ωB97M-V/C-PCM//B3LYP-D4 gives the aqueous cleavage of the Nb-O bond of NbO(OH)2-ONbO(OH)2 (a cluster model of Nb2O5) by H3PO4 (3 further explicit waters, etchant at 1 mol/L, a path on which the metal first binds the new group) (remark: this method missed its lab check; includes the metal's uptake of water; the metal may hold too few waters; forms with a further bridge, which can be much lower, were left out) a free energy of the pre-reaction complex with respect to the isolated reactants at 25 °C of -45.5 kJ/mol, a Gibbs free energy of the first transition state (Nb-O bond formation) relative to the separated reactants at 25 °C of -38.0 kJ/mol, a ΔG(separated reactants → intermediate) at 25 °C, with the bond still intact and a new ligand other than water on the metal of -80.5 kJ/mol, a ΔG(isolated reactants → transition state 2) for cleavage of the Nb–O bond at 25 °C of -48.7 kJ/mol and a ΔG_PC relative to isolated reactants (T = 25 °C) of -64.0 kJ/mol.
DD-RSH-CAM gives Pt_Hf in hafnium(IV) silicate (I4_1/amd, tetragonal) a d_NN(Pt–O) at q = -1 of 2.03 Å, a Pt off-site displacement, q = -1 of 0.42 Å, a d_NN(Pt–O) at q = -2 of 2.11 Å, a Pt off-site displacement, q = -2 of 0.00 Å, a d_NN(Pt–O) at q = -3 of 2.24 Å and a Pt off-site displacement, q = -3 of 0.01 Å.
HSE06-D3(BJ)//r²SCAN+rVV10 gives the etch reaction CuO(s) + 2 HCl(g) + TMEDA(g) → CuCl2(TMEDA)(g) + H2O(g) (TMEDA = tetramethylethylenediamine) of bulk CuO (P21/c) (remark: only r2SCAN+rVV10 has a lab check's verdict; r2SCAN+rVV10 distorts this crystal's cell) an overall reaction energy per atom removed of -1.39 eV.
HSE06 on r²SCAN geometries gives an extra Ga atom in hydrogenated amorphous silicon carbonitride (SiCN:H) with 21% H (charge 0, mean over cells) (remark: not checked against measurements; the glass is a bond-switching model; the guest binds to a flaw of the glass in some cells; charge or spin leaves the guest in some cells) an energy barrier to migrate 10 Å from the most stable site of 3.01 eV.
PBE0-D3(BJ)//ωB97X-D3(BJ) predicts that the reactant complex of the gas-phase oxidative addition IrCp + CH3OH → IrH(CH3O)Cp (triplet) (remark: not checked against measurements; strong spin-orbit coupling is left out) has a ΔH(298 K) relative to separated reactants of -103.8 kJ/mol.
r²SCAN gives an O atom (bonded to 2 Ga and 1 Zn; 3.73 Å from the defect) at an O vacancy holding one H (charge +1; as H on metal; the missing O was bonded to 2 Ga and 1 Zn; nearest metals Ga at 2.1 Å, Zn at 2.4 Å, Ga at 2.5 Å, Ga at 2.6 Å and Zn at 3.2 Å) in amorphous Ga-Zn-O with Ga:Zn = 2:1 (remark: such values missed their lab check; a learned potential made the glass) a ¹⁷O quadrupolar coupling constant C_Q of 3.67 MHz and a η_Q of 0.74.
PBEsol ΔSCF on r²SCAN+rVV10 geometries predicts that a surface O atom (bonded to H and 2 Hf; accepting an H bond from O, donating an H bond to Cl; 0.3 Å below the adsorbate-free surface's top heavy atom) beside reacted HCl (split into Cl (on Hf) and H (on O)) on aminated (001) surface of monoclinic HfO2 with 3.8 bridging NH2 and 3.8 bridging OH groups per nm² (adsorbed at a surface density of 0.95 × 10¹⁴ per cm²) (remark: its lab check passed, but had no case like this; the surface is metastable, as it has a lower form; other products may be lower) has an O 1s BE (vs. E_vac of the adsorbate-free surface, one-point calibration to experiment) of 536.48 eV and a XPS chemical shift of O 1s from the substrate component of 1.67 eV.
transition-state theory with Eckart tunneling on ωB97M-V//ωB97X-D3(BJ) predicts that the protonolysis reaction Ti(CH3)Cl3 + (CH3)2NNH2 → Ti(CH3N(CH3)NH)Cl3 + CH4 in the gas phase (remark: this method missed its lab check on rates) has a log₁₀ of the second-order rate constant (cm³ molecule⁻¹ s⁻¹) in the infinite-pressure limit at 100 °C of -21.8, a log₁₀ of the second-order rate constant (cm³ molecule⁻¹ s⁻¹) in the infinite-pressure limit at 200 °C of -20.7, a log₁₀ of the second-order rate constant (cm³ molecule⁻¹ s⁻¹) in the infinite-pressure limit at 300 °C of -19.9 and a log₁₀ of the second-order rate constant (cm³ molecule⁻¹ s⁻¹) in the infinite-pressure limit at 400 °C of -19.3.